Computed values

formula, case, functional, remark, result
bare monoclinic HfO2(001), "C atom (bonded to 2 H, C and Zn) of intact adsorbed ZnEt2, coverage 0.95 per nm²", r2SCAN ΔSCF on r2SCAN+rVV10 geometries, "its lab check passed, but had no case like this; the surface is metastable, as it has a lower form", "C 1s BE (vs. E_vac of the adsorbate-free surface, one-point calibration to experiment) 289.15 eV"
surface-hydroxylated m-ZrO2(-111) (4.5 OH_br/nm²), "C atom (bonded to H, 2 C and Hf; one of 8 alike) of intact adsorbed Hf(MeCp)2Me(OMe), coverage 0.75 × 10¹⁴ cm⁻²", PBEsol ΔSCF on r2SCAN+rVV10 geometries, "its lab check passed, but had no case like this", "C 1s BE (vs. E_vac of the adsorbate-free surface, one-point calibration to experiment) 289.20 eV"
clean AlN(10-10), "C atom (in C9H17HfN2; bonded to 3 H and N; 2.5 Å above the adsorbate-free surface's top heavy atom; one of 2 alike) of reacted HfCp(NMe2)3 (split into C9H17HfN2 (on Al and N) and C2H6N (on Al)), coverage 0.59 × 10¹⁴ cm⁻²", r2SCAN ΔSCF on r2SCAN+rVV10 geometries, "its lab check passed, but had no case like this; other products may be lower", "C 1s BE (vs. E_vac of the adsorbate-free surface, one-point calibration to experiment) 290.68 eV"
Mo(110) surface with a 1/2 ML (2×1) oxygen overlayer in threefold sites, "C atom (in C11H19O2; bonded to 3 H and C; one of 6 alike) of reacted 2,2,6,6-tetramethyl-3,5-heptanedione (enol) (split into C11H19O2 (on Mo) and H (on O)), coverage 0.55 × 10¹⁴ cm⁻²", r2SCAN ΔSCF on r2SCAN+rVV10 geometries, "its lab check passed, but had no case like this; other products may be lower", "binding energy of the C 1s photoemission line (zero at the Fermi level, calibrated using one measured line) 284.86 eV"
α-cristobalite SiO2(101) with 4.9 Q³ silanols/nm², "C atom (in a molecule with no bond to the surface; bonded to 3 H and C; one of 3 alike) of intact adsorbed tBuOH, coverage 0.61 × 10¹⁴ cm⁻²", PBEsol ΔSCF on r2SCAN+rVV10 geometries, "its lab check passed, but had no case like this", "C 1s BE (vs. E_vac of the adsorbate-free surface, one-point calibration to experiment) 290.62 eV"
(2×2)-O_fcc/Pt(111) at θ_O = 0.25, "C atom (in C9H9O3Ru; bonded to 3 H and C) of the adsorbed product of the step Ru(dmbd)(CO)3 → C9H9O3Ru* + H* (Ru(dmbd)(CO)3 dissociates at a C-H bond of one of the diene's methyls; dmbd = 2,3-dimethylbutadiene), coverage 0.94 × 10¹⁴ cm⁻²", r2SCAN ΔSCF on r2SCAN+rVV10 geometries, "its lab check passed, but had no case like this; the program warned about the relaxation's electronic state; the product may have lower forms", "binding energy of the C 1s photoemission line (zero at the Fermi level, calibrated using one measured line) 284.20 eV"
clean NiSi(010) surface (indexed in Pnma with b as the shortest axis), "C atom (bonded to 3 H and C; one of 6 alike) of intact adsorbed SiH2(NHtBu)2, coverage 0.44 × 10¹⁴ cm⁻²", r2SCAN ΔSCF on r2SCAN+rVV10 geometries, "its lab check passed, but had no case like this; the thin slab distorts; the surface is metastable, as it has a lower form; the hole is probably overscreened in this small cell", "binding energy of the C 1s photoemission line (zero at the Fermi level, calibrated using one measured line) 285.53 eV"
bare (0001)-oriented β-Si3N4 surface, "C atom (in CO; bonded to O, and to N and Si of the surface) of reacted Mo(CO)6 (split into C5MoO5 (on N and Si) and CO (on N and Si)), coverage 0.67 × 10¹⁴ cm⁻²", HSE06 ΔSCF on r2SCAN+rVV10 geometries, "its lab check passed, but had no case like this; the surface is metastable, as it has a lower form; other products may be lower; less sure, as electrons probably drifted into a level that the hole pulls down", "C 1s BE (vs. E_vac of the adsorbate-free surface, one-point calibration to experiment) 293.03 eV"